Calculated properties

orthorhombic LiSm2Ir2 in Immm / PBEsol / Hubbard-I f-to-conduction-band excitation energy: 4.9 eV